CoAl (No. 166); revTPSS (remark: doubtful); density of states within about 0.4 eV of the Fermi level 0.394 states/eV per atom